Simulation summary

Sn₂GeO₆ in P2₁/c, #14; HSE06 hybrid DFT; calculated minimum direct energy gap: 2.90 eV; calculated band gap with SOC: 2.91 eV
Ag2Cd2P3S9 in C2; HSE06 hybrid DFT; calculated minimum direct energy gap: 2.85 eV; density: 3.52 g/cm3; energy above the convex hull of competing phases: 6 meV per atom
Al₂GeO₄F₂ in P4₂/mnm, #136; HSE06 hybrid DFT; calculated minimum direct energy gap: 6.06 eV; calculated band gap with SOC: 6.06 eV
LaBi₁₀CuTa₄O₂₈ in P1, #1; HSEsol; calculated minimum direct energy gap: 1.25 eV; calculated band gap with SOC: 1.19 eV; density: 9.21 g/cm3; energy above the convex hull of competing phases: 64 meV per atom